Calculated properties

At the GGA-PBE level, HfNbC2 (space group P-6m2, hexagonal) shows an E_f of -0.7 eV per atom.

According to r²SCAN, a Na dopant on a Mg site in ilmenite-type MgSnO3 (space group R-3, rhombohedral) (1 in 8) (remark: doubtful: it includes the strain energy of another functional's geometry) has a substitutional energy of 4.9 eV.

According to GGA-PBE, Ge substituting for Sb (next to 3 Al and 1 In) in InAlSb2 (space group R3m) (1 in 14) (remark: doubtful) has a substitutional energy of 0.7 eV.

Experiment gives TiO2 (rutile, P42/mnm) a mean surface energy of 2.2 J/m² (surface enthalpy). According to SCAN, the (0 0 1) surface plane of TiO2 (space group Pnma, orthorhombic) (13.5 Å film) (remark: doubtful: it includes the strain energy of another functional's geometry) has a surface formation energy of 0.9 J/m².

According to HSE06, Mg2Zn2SeTe3 (space group Pm, monoclinic) (under +2% of biaxial strain in the (001) plane ({0001} on the underlying hexagonal axes)) has a calculated largest gap near EF of 1.673 eV and a calculated HOMO-LUMO gap of 1.673 eV.

At the LDA+SOC level, WMoSe4 (space group Pmma, orthorhombic) (remark: doubtful: it includes the strain energy of another functional's geometry) shows an E_f of -0.6 eV per atom.

According to LDA, the (100) surface of LiNiO2 (space group C2/m) (9.5 Å film) has a CBM depth below vacuum of 6.4 eV.

At the GGA-PBE level, HfZrN2 (space group I41/amd, tetragonal) shows a lattice parameter a of 4.572 Å, a c-axis lattice parameter of 9.137 Å, a ρ_calc of 10.36 g cm⁻³, a mean nearest-neighbour (NN) spacing of 2.258 Å and a closest atom–atom distance of 2.248 Å.

As measured, undoped GeBi2Te4 (R-3m) has a band gap of 0.23 eV. At the HSE06@PBE level, a neutral Te vacancy (next to 3 Bi) in GeBi2Te4 (space group R3m, rhombohedral) (28-atom cell) shows a calculated largest gap near EF of 0.513 eV and a calculated HOMO-LUMO gap of 0.513 eV.

According to HSE06@PBE, the (0 1 0) surface plane of InGaAsP (space group Pmc21, orthorhombic) (14.3 Å film) has a calculated E_gap of 1.3 eV.

According to GGA-PBEsol, the (11-20) surface plane of MgSiN2 (space group P3m1, trigonal) (7.7 Å film) has a mean nearest-neighbour (NN) spacing of 1.770 Å, a distance between the top and bottom atomic planes of the slab of 6.776 Å and a closest atom–atom distance of 1.629 Å.

At the MACE-MPA-0 (machine-learned potential) level, Sn2SiGeO8 (space group Pmmm, orthorhombic) shows a ΘD (elastic) of 629.2 K.

According to GGA-PBEsol, Hg5STe4 (space group Imm2) has a calculated HOMO-LUMO gap of 0.000 eV.

At the PBE+D3(BJ) level, I substituting for Te in trigonal Te (space group P3121) (1 in 27) shows a calculated HOMO-LUMO gap of 0.000 eV.

At the GGA-PBEsol level, a neutral Se vacancy in Pb3S2Se (space group Immm, orthorhombic) (30-atom cell) shows a mean radial displacement of the defect's first coordination shell (positive outward) of -0.084 Å and a largest displacement magnitude among host-lattice atoms of 0.158 Å.

At the WC level, the (11-20) surface plane of RhCo (space group P-6m2, hexagonal) (8.0 Å film) shows a D(E) averaged from about 0.2 eV below to about 0.2 eV above EF of 1.477 states/eV per atom, an electron spin polarization in an energy window around EF of -28.52 % and a largest on-site spin moment of 2.057 Bohr magnetons.

As measured, bulk AgGaS2 (chalcopyrite, I-42d) has a band gap of 2.73 eV (300 K). At the PBE+D3(BJ) level, the (1 1 0) surface plane of chalcopyrite AgGaS2 (14.0 Å film) shows a calculated E_gap of 1.8 eV.

At the LDA level, Ge2N2O (space group Cmc21) shows a calculated E_gap of 2.5 eV.

At the PBE+D3(BJ) level, a neutral interstitial H atom in Cs3SbAsI9 (space group P3m1, trigonal) (28-atom cell) shows a calculated largest gap near EF of 0.855 eV and a calculated HOMO-LUMO gap of 0.000 eV.

At the GGA-PBEsol level, the (100) surface of Ti2CoAuGe2 (space group Pmn21) (7.6 Å film) shows a mean nearest-neighbour (NN) spacing of 2.421 Å, a distance between the top and bottom atomic planes of the slab of 6.849 Å and a closest atom–atom distance of 2.312 Å.

At the GGA-PBEsol level, a nanosheet of InTe (space group P-6m2, hexagonal) (2 layers) shows a CBM depth below vacuum of 4.1 eV.

At the RPBE level, Sc3AlN4 (space group Pm-3m, cubic) shows a Voigt–Reuss–Hill shear modulus of 149.8 GPa, an aggregate Young's modulus Y (VRH) of 356.6 GPa, an energy relative to the composition-weighted average of ScN and AlN in their Fm-3m forms of 126.0 meV/atom, a Poisson's ratio (Hill) of 0.190, a longitudinal sound velocity vl (polycrystalline) of 9.825 km s⁻¹ and a polycrystalline shear wave velocity of 6.075 km s⁻¹.

According to PBE+D3(BJ), the (11-20) surface plane of GaBAsSb (space group R3m, rhombohedral) (7.7 Å film) has an ionization energy of 4.8 eV.

According to GGA-PBEsol, an O dopant on a P site in B2PN (space group P-4m2, tetragonal) (1 in 8) (remark: doubtful: it includes the strain energy of another functional's geometry) has a substitutional energy of -2.6 eV.

At the GGA-PBE level, Y4Sc2AlInN8 (space group P1, triclinic) shows an electron effective mass m* of 0.42 m_0.

According to GGA-PBE, CuInSn2O6 (space group R3, rhombohedral) has a D(E) averaged from about 0.4 eV below to about 0.4 eV above EF of 0.161 states/eV per atom.

According to GGA-PBEsol, HfMoWTiO8 (space group Pmmm, orthorhombic) has a magnetic moment per atom of 0.2 μB/atom.

At the r²SCAN level, the (1 0 0) surface plane of BaSrCuO3 (space group Pmmn, orthorhombic) (7.4 Å film) (remark: doubtful) shows a magnetic moment per atom of 0.0 μB/atom.

At the LDA level, the (0 1 0) surface plane of Ba3Cd2Sb4 (space group C2/m, monoclinic) (9.9 Å film) (remark: doubtful: it includes the strain energy of another functional's geometry) shows a surface formation energy of 0.7 J/m².

According to LDA, a P dopant on an As site (site 7 of 7) in SbAs7 (space group Pm, monoclinic) (1 in 28) has a D(E) averaged from about 0.4 eV below to about 0.4 eV above EF of 0.165 states/eV per atom.

At the PBE+D3(BJ) level, a nanosheet of InGaSe2 (space group P3m1, trigonal) (4 layers) (remark: doubtful) shows a CBM depth below vacuum of 5.0 eV.

At the r²SCAN level, K2AlInTe4 (space group I-42m, tetragonal) shows a bulk elastic modulus of 20 GPa.